Simulation summary

## 4H-NbSe2 in P-6m2, neutral Se vacancy (site 3 of 4), 36-atom cell, Se-rich
PET-MAD-S 1.6 (machine-learned potential) results
remark: doubtful: it includes the strain energy of another functional's geometry
defect formation energy: 2.75 eV

## w-BN in P63mc, neutral N vacancy, 48-atom cell, N-rich
PBEsol results
remark: doubtful: it includes the strain energy of another functional's geometry
defect formation energy: 8.12 eV

## monoclinic NiWO₄, neutral V_Ni defect, 24-atom cell, chemical potentials of the pure elements
LDA results
remark: not the ground state; doubtful: it includes the strain energy of another functional's geometry
defect formation energy: 2.37 eV

## Ti2CGe MAX phase in P63/mmc, neutral C vacancy, 32-atom cell, from the pure elements
r²SCAN results
remark: doubtful
defect formation energy: 3.32 eV

## D022 NbPd3 in I4/mmm, neutral Pd vacancy (site 1 of 2), 36-atom cell, Nb-rich
PET-OMAD-S (machine-learned potential) results
defect formation energy: 1.46 eV

## Ge15Si in Pm, neutral Ge vacancy (site 2 of 15), 32-atom cell, Ge-rich
PBE results
defect formation energy: 2.14 eV

## Ga4PAsSb2 in P1, neutral As vacancy, 32-atom cell, from the pure elements
MACE-MPA-0 (machine-learned potential) results
defect formation energy: 1.82 eV

## NbWAl₁₀ in P312, neutral V_Al defect (site 3 of 5), 36-atom cell, chemical potentials of the pure elements
MACE-MPA-0 (machine-learned potential) results
defect formation energy: 1.70 eV

## Zr₂N in P4₂/mnm, neutral Oᵢ defect, supercell size: 24 atoms, chemical potential limit: N-rich
PBEsol results
defect formation energy: -4.67 eV

## TiMoS2Se2 in P3m1, neutral Mo-on-Ti antisite, 24-atom cell, from the pure elements
PET-MAD-S 1.6 (machine-learned potential) results
remark: doubtful: it includes the strain energy of another functional's geometry
defect formation energy: 1.57 eV

## Ga2Al2N3P in Cm, neutral N vacancy (site 3 of 3), 32-atom cell, from the pure elements
LDA results
remark: doubtful: it includes the strain energy of another functional's geometry
defect formation energy: 3.92 eV

## Sb6SSe4Te4 in Cm, neutral Se vacancy (3-fold site), 30-atom cell, from the pure elements
r2SCAN+D3(BJ) results
defect formation energy: 1.52 eV

## Ti₂WMoAl₁₂ in I4/mmm, neutral V_Al defect (next to 8 Al and 4 Ti), 32-atom cell, chemical potentials of the pure elements
PET-OMAD-S (machine-learned potential) results
defect formation energy: 1.83 eV

## WTaS4 in P-3m1, neutral S-on-W antisite, 48-atom cell, from the pure elements
PET-MAD-S 1.6 (machine-learned potential) results
remark: doubtful: it includes the strain energy of another functional's geometry
defect formation energy: 6.18 eV

## HfTaNbC3 in P3m1, neutral H interstitial, 24-atom cell, from the pure elements
WC results
remark: doubtful: it includes the strain energy of another functional's geometry
defect formation energy: 1.37 eV

## TeO2 in P43212, neutral Cu interstitial, 24-atom cell, O-rich
PBEsol results
defect formation energy: 2.78 eV

## Ti₂Ta₂NbVC₆ in Amm2, neutral v_C defect (site 2 of 6), 24-atom cell, chemical potentials of the pure elements
PET-OMat-S (machine-learned potential) results
defect formation energy: 0.01 eV

## SnSiO₄ in P2₁, neutral Sn_Si defect, 24-atom cell, chemical potentials of the pure elements
PBE results
defect formation energy: 4.71 eV

## GeBi₂Te₄, neutral V_Ge defect in a sheet, +1% in-plane biaxial strain, 28-atom supercell, referenced to the pure elements
PBE results
remark: doubtful: it includes the strain energy of another functional's geometry
defect formation energy: 1.52 eV

## SnSi4C5 in P3m1, neutral H interstitial, 40-atom cell, from the pure elements
r²SCAN results
defect formation energy: 2.23 eV

## W₃MoS₈ in Pmm2, neutral S_W defect (site 2 of 3), 24-atom cell, chemical potentials of the pure elements
PBE+D3(BJ) results
defect formation energy: 5.72 eV

## Ge₃Si₇ in P1, neutral V_Ge defect (site 2 of 3), supercell size: 30 atoms, chemical potential limit: Ge-rich
PBE results
remark: doubtful
defect formation energy: 2.97 eV

## SnGe₃SSe₃ in R3m, neutral V_Se defect (site 2 of 3), 32-atom cell, chemical potentials of the pure elements
r²SCAN results
defect formation energy: 2.39 eV

## WMoSeTe₃ in P3m1, neutral W_Se defect, 24-atom cell, chemical potentials of the pure elements
PBE results
remark: doubtful: it includes the strain energy of another functional's geometry
defect formation energy: 5.24 eV